Calculated properties

According to r²SCAN, a Zr vacancy defect (Vac_Zr) in m-ZrO2 (charge -4, atom: Zr with 7 O at 1.95 to 2.41 Å, 3.2 Å from the defect) has a QTAIM atomic charge of Zr in the ground state of 2.62 e and a Δq_Bader(Zr) relative to the pristine bulk of -0.04 e.